{"formula": "cubic SrTiO3", "sg": "Pm-3m", "case": "substitutional As impurity at the Sr site, dopant-favourable growth limit, (Δμ_As, Δμ_Sr) = (0, -5.09) eV with respect to the elements", "xc": "r2SCAN with HSE06 band edges", "remark": "not checked against measurements", "formation energy with Fermi level at valence band top (charge +1) [eV]": -1.79, "formation energy with Fermi level in mid gap [eV]": -0.12}
{"formula": "alpha-quartz GeO2", "sg": "P3121", "case": "Zn on Ge's site, in the growth that favours it most, with chemical potentials relative to the elements of -2.55 eV for Zn and -3.08 eV for Ge", "xc": "r2SCAN with HSE06 band edges", "remark": "not checked against measurements", "formation energy with Fermi level at valence band top (charge -2) [eV]": 10.44}
{"formula": "tungstenite (WS2)", "sg": "P6_3/mmc", "case": "substitutional Cu impurity at the W site, dopant-favourable growth limit, (Δμ_Cu, Δμ_W) = (-0.49, -2.59) eV with respect to the elements", "xc": "r2SCAN+rVV10 with HSE06 band edges", "remark": "an unsure finite-size correction; not checked against measurements", "formation energy with Fermi level at valence band top (charge -4) [eV]": 9.25}
{"formula": "wurtzite CdS", "sg": "P63mc", "case": "Ge on S's site, with the pure elements as reservoirs", "xc": "HSE06", "remark": "not checked against measurements", "formation energy with Fermi level at valence band top (charge -1) [eV]": 5.95}
{"formula": "β-Ga2O3", "sg": "C2/m", "case": "substitutional Cd impurity at the Ga site, 4i Wyckoff site, 6 O neighbours, mean distance 2.00 Å, most favourable growth conditions, Δμ_Cd = -1.51 eV and Δμ_Ga = -3.57 eV relative to the elemental phases", "xc": "r2SCAN with HSE06 band edges", "remark": "not checked against measurements", "formation energy with Fermi level at valence band top (charge -1) [eV]": 3.70, "formation energy with Fermi level in mid gap [eV]": 1.61}
{"formula": "monoclinic HfO2", "sg": "P21/c", "case": "Cu on Hf's site, in the growth that favours it most, with chemical potentials relative to the elements of -0.47 eV for Cu and -9.21 eV for Hf", "xc": "r2SCAN with HSE06 band edges", "remark": "not checked against measurements", "formation energy with Fermi level at valence band top (charge -3) [eV]": 10.50, "formation energy with Fermi level in mid gap [eV]": 0.75}
{"formula": "ordered Hf0.5Zr0.5O2", "sg": "P-1", "case": "substitutional Er impurity at the Zr site, atomically ordered alloy, growth limit most favourable to defect formation, erbium and zirconium chemical potentials of -8.1 and -9.04 eV, respectively, measured from the elements", "xc": "r2SCAN with HSE06 band edges", "remark": "the guest's 4f shell is frozen; not checked against measurements", "formation energy with Fermi level at valence band top (charge +1) [eV]": 1.17, "formation energy with Fermi level at valence band top (charge -1) [eV]": 2.62, "formation energy with Fermi level in mid gap [eV]": -0.07}
{"formula": "Cu2O", "sg": "Pn-3m", "case": "Mn on Cu's site, in the growth that favours it most, with chemical potentials relative to the elements of -3.22 eV for Mn and 0 eV for Cu", "xc": "r2SCAN with HSE06 band edges", "remark": "not checked against measurements", "formation energy with Fermi level at valence band top (charge +1) [eV]": 1.20, "formation energy with Fermi level at valence band top (charge 0) [eV]": 2.61, "formation energy with Fermi level in mid gap [eV]": 2.22}
{"formula": "AlN", "case": "O in an interstitial position, optimal growth conditions for doping, O at -4.03 eV on a chemical-potential scale where the pure element is 0", "xc": "r2SCAN with HSE06 band edges", "remark": "a lower state may be missing; not checked against measurements", "formation energy with Fermi level at valence band top (charge +2) [eV]": 4.31, "formation energy with Fermi level at valence band top (charge +1) [eV]": 4.26, "formation energy with Fermi level at valence band top (charge 0) [eV]": 5.45, "formation energy with Fermi level at valence band top (charge -1) [eV]": 9.25, "formation energy with Fermi level at valence band top (charge -2) [eV]": 12.14, "formation energy with Fermi level in mid gap [eV]": 5.45}
{"formula": "tetragonal BaTiO3", "sg": "P4mm", "case": "interstitial P, in the growth that favours it most, with chemical potentials relative to the elements of -0.32 eV for P", "xc": "r2SCAN with HSE06 band edges", "remark": "the perfect host is probably unstable at 0 K; a lower state may be missing; not checked against measurements", "formation energy with Fermi level at valence band top (charge +4) [eV]": -5.34, "formation energy with Fermi level at valence band top (charge +3) [eV]": -4.01, "formation energy with Fermi level at valence band top (charge -1) [eV]": 9.05}
{"formula": "GaN", "case": "Ti in an interstitial position, optimal growth conditions for doping, Ti at -2.6 eV on a chemical-potential scale where the pure element is 0", "xc": "r2SCAN with HSE06 band edges", "remark": "a lower state may be missing; not checked against measurements", "formation energy with Fermi level at valence band top (charge +2) [eV]": 3.04, "formation energy with Fermi level at valence band top (charge +1) [eV]": 6.08}
{"formula": "Ge", "case": "B in an interstitial position, optimal growth conditions for doping, B at -0.02 eV on a chemical-potential scale where the pure element is 0", "xc": "r2SCAN with HSE06 band edges", "remark": "an unsure finite-size correction; a lower state may be missing; the guest may have taken a host atom's site; not checked against measurements", "formation energy with Fermi level at valence band top (charge +1) [eV]": 3.83, "formation energy with Fermi level in mid gap [eV]": 4.21}
{"formula": "molybdenite (MoS2)", "sg": "P6_3/mmc", "case": "substitutional H impurity at the S site, dopant-favourable growth limit, (Δμ_H, Δμ_S) = (-0.71, -1.49) eV with respect to the elements", "xc": "r2SCAN+rVV10 with HSE06 band edges", "remark": "the defect may not keep this charge in a larger cell; not checked against measurements", "formation energy with Fermi level at valence band top (charge -2) [eV]": 4.62}
{"formula": "CuAu-ordered Ga0.5Al0.5As", "sg": "P-4m2", "case": "substitutional Ag impurity at the Ga site, atomically ordered alloy, growth limit most favourable to defect formation, silver and gallium chemical potentials of 0 and -0.9 eV, respectively, measured from the elements", "xc": "r2SCAN with HSE06 band edges", "remark": "not checked against measurements", "formation energy with Fermi level at valence band top (charge 0) [eV]": 2.05, "formation energy with Fermi level at valence band top (charge -1) [eV]": 2.38, "formation energy with Fermi level at valence band top (charge -2) [eV]": 3.27, "formation energy with Fermi level in mid gap [eV]": 1.43}
{"formula": "monoclinic ZrO2", "case": "substitutional Pd impurity at the Zr site, dopant-favourable growth limit, (Δμ_Pd, Δμ_Zr) = (-0.08, -9.04) eV with respect to the elements", "xc": "r2SCAN with HSE06 band edges", "remark": "not checked against measurements", "formation energy with Fermi level at valence band top (charge 0) [eV]": 1.99, "formation energy with Fermi level at valence band top (charge -1) [eV]": 4.47, "formation energy with Fermi level at valence band top (charge -2) [eV]": 6.98, "formation energy with Fermi level at valence band top (charge -3) [eV]": 11.21, "formation energy with Fermi level in mid gap [eV]": 1.77}
{"formula": "2H-WSe2", "case": "F in an interstitial position, optimal growth conditions for doping, F at -3.09 eV on a chemical-potential scale where the pure element is 0", "xc": "r2SCAN+rVV10 with HSE06 band edges + a hydrogenic model with r2SCAN's band mass", "remark": "a lower state may be missing; not checked against measurements", "formation energy with Fermi level at valence band top (charge 0) [eV]": 2.32}
{"formula": "A-type La2O3", "case": "substitutional Ru impurity at the La site, for atomic reservoirs at Δμ(Ru) = 0 eV and Δμ(La) = 0 eV, zero being the pure element", "xc": "r2SCAN with HSE06 band edges", "remark": "not checked against measurements", "formation energy with Fermi level at valence band top (charge +4) [eV]": 2.12, "formation energy with Fermi level at valence band top (charge +3) [eV]": 2.65, "formation energy with Fermi level at valence band top (charge +2) [eV]": 3.52, "formation energy with Fermi level at valence band top (charge +1) [eV]": 5.86, "formation energy with Fermi level at valence band top (charge 0) [eV]": 7.93, "formation energy with Fermi level at valence band top (charge -1) [eV]": 11.07}
{"formula": "InN", "case": "substitutional S impurity at the N site, for atomic reservoirs at Δμ(S) = -1.41 eV and Δμ(N) = -0.2 eV, zero being the pure element", "xc": "r2SCAN with HSE06 band edges + a hydrogenic model with r2SCAN's band mass", "remark": "an unsure finite-size correction; not converged with the cell's size; not checked against measurements", "formation energy with Fermi level at valence band top (charge 0) [eV]": -0.32}
{"formula": "ordered Ge0.25Si0.75", "sg": "P-4m2", "case": "substitutional Cd impurity at the Ge site, atomically ordered alloy, growth limit most favourable to defect formation, cadmium and germanium chemical potentials of 0 and 0 eV, respectively, measured from the elements", "xc": "r2SCAN with HSE06 band edges", "remark": "not checked against measurements", "formation energy with Fermi level at valence band top (charge -1) [eV]": 2.99, "formation energy with Fermi level at valence band top (charge -2) [eV]": 3.79, "formation energy with Fermi level in mid gap [eV]": 2.53}
{"formula": "ceria (CeO2)", "sg": "Fm-3m", "case": "Ta in an interstitial position, optimal growth conditions for doping, Ta at -3.22 eV on a chemical-potential scale where the pure element is 0", "xc": "r2SCAN with HSE06 band edges", "remark": "a lower state may be missing; an unsure finite-size correction; not checked against measurements", "formation energy with Fermi level at valence band top (charge +5) [eV]": -8.62, "formation energy with Fermi level at valence band top (charge +4) [eV]": -6.59, "formation energy with Fermi level in mid gap [eV]": 0.45}
{"formula": "ferroelectric LiNbO3", "sg": "R3c", "case": "Mo in an interstitial position, optimal growth conditions for doping, Mo at 0 eV on a chemical-potential scale where the pure element is 0", "xc": "r2SCAN with HSE06 band edges", "remark": "a lower state may be missing; not checked against measurements", "formation energy with Fermi level at valence band top (charge +2) [eV]": -5.26, "formation energy with Fermi level at valence band top (charge +1) [eV]": -1.23, "formation energy with Fermi level at valence band top (charge 0) [eV]": 2.65}
{"formula": "GaAl7N8", "sg": "Cm", "case": "Be on Ga's site, an ordered alloy, in the growth that favours it most, with chemical potentials relative to the elements of -1.33 eV for Be and -0.27 eV for Ga", "xc": "r2SCAN with HSE06 band edges", "remark": "not checked against measurements", "formation energy with Fermi level at valence band top (charge +1) [eV]": 3.37, "formation energy with Fermi level at valence band top (charge -1) [eV]": 3.60, "formation energy with Fermi level in mid gap [eV]": 0.98}
{"formula": "anatase TiO2", "sg": "I41/amd", "case": "interstitial Mg, in the growth that favours it most, with chemical potentials relative to the elements of -2.3 eV for Mg", "xc": "r2SCAN with HSE06 band edges + a hydrogenic model with r2SCAN's band mass", "remark": "a lower state may be missing; not checked against measurements", "formation energy with Fermi level at valence band top (charge +1) [eV]": -2.53, "formation energy with Fermi level at valence band top (charge 0) [eV]": 1.10}
{"formula": "rutile MgF2", "case": "substitutional N impurity at the F site, dopant-favourable growth limit, (Δμ_N, Δμ_F) = (-1.03, -5.29) eV with respect to the elements", "xc": "r2SCAN with HSE06 band edges", "remark": "an unsure finite-size correction; not checked against measurements", "formation energy with Fermi level at valence band top (charge +3) [eV]": -2.17}
{"formula": "Pb2ZrTiO6", "sg": "R3m", "case": "F in an interstitial position, optimal growth conditions for doping, F at -3.17 eV on a chemical-potential scale where the pure element is 0", "xc": "r2SCAN with HSE06 band edges", "remark": "a lower state may be missing; the guest may have taken a host atom's site; not checked against measurements", "formation energy with Fermi level at valence band top (charge +1) [eV]": 0.95}
{"formula": "alpha-GeTe", "sg": "R3m", "case": "interstitial Si, in the growth that favours it most, with chemical potentials relative to the elements of -0.11 eV for Si", "xc": "r2SCAN+rVV10 with HSE06 band edges", "remark": "a lower state may be missing; not checked against measurements", "formation energy with Fermi level at valence band top (charge +1) [eV]": 2.38, "formation energy with Fermi level at valence band top (charge -1) [eV]": 2.93, "formation energy with Fermi level at valence band top (charge -2) [eV]": 3.30}
{"formula": "ZnInGaO4", "sg": "R3m", "case": "substitutional Pb impurity at the In site, dopant-favourable growth limit, (Δμ_Pb, Δμ_In) = (-1.39, -2.98) eV with respect to the elements", "xc": "r2SCAN with HSE06 band edges", "remark": "not checked against measurements", "formation energy with Fermi level at valence band top (charge +1) [eV]": -1.43, "formation energy with Fermi level at valence band top (charge -1) [eV]": 3.80}
{"formula": "4H-SiC", "sg": "P6_3mc", "case": "substitutional Mn impurity at the Si site, Wyckoff site 2a, coordination number 4 with C ligands, mean distance 1.88 Å, optimal growth conditions for this dopant, elemental-referenced chemical potentials -0.39 eV (Mn) and -0.59 eV (Si)", "xc": "r2SCAN with HSE06 band edges", "remark": "not checked against measurements", "formation energy with Fermi level at valence band top (charge +1) [eV]": 1.22, "formation energy with Fermi level at valence band top (charge 0) [eV]": 2.68, "formation energy with Fermi level at valence band top (charge -1) [eV]": 4.58, "formation energy with Fermi level at valence band top (charge -2) [eV]": 7.06, "formation energy with Fermi level in mid gap [eV]": 2.68}
{"formula": "zinc-blende Ge0.5Si0.5", "sg": "F-43m", "case": "substitutional La impurity at the Si site, dopant-favourable growth limit, (Δμ_La, Δμ_Si) = (-2.26, 0) eV with respect to the elements", "xc": "r2SCAN with HSE06 band edges", "remark": "not converged with the cell's size; not checked against measurements", "formation energy with Fermi level at valence band top (charge +1) [eV]": 3.77, "formation energy with Fermi level at valence band top (charge 0) [eV]": 4.23, "formation energy with Fermi level at valence band top (charge -1) [eV]": 4.83, "formation energy with Fermi level in mid gap [eV]": 4.23}
{"formula": "MgO", "case": "substitutional Zn impurity at the Mg site, dopant-favourable growth limit, (Δμ_Zn, Δμ_Mg) = (0, -2.66) eV with respect to the elements", "xc": "r2SCAN with HSE06 band edges + a polaron self-interaction correction", "remark": "not checked against measurements", "formation energy with Fermi level at valence band top (charge +1) [eV]": -0.76}
{"formula": "α-Si3N4", "case": "substitutional Li impurity at the Si site, Wyckoff position 6c, coordinated by 4 N at an average distance of 1.74 Å, most favourable growth conditions, Δμ_Li = -1.62 eV and Δμ_Si = -1.6 eV relative to the elemental phases", "xc": "r2SCAN with HSE06 band edges + a polaron self-interaction correction", "remark": "not checked against measurements", "formation energy with Fermi level at valence band top (charge -2) [eV]": 10.47}
{"formula": "rutile SnO2", "sg": "P4_2/mnm", "case": "substitutional Ni impurity at the Sn site, using elemental reference phases for the atomic chemical potentials", "xc": "HSE06", "remark": "a hybrid suits this metal reservoir poorly; not checked against measurements", "formation energy with Fermi level at valence band top (charge -2) [eV]": 7.82}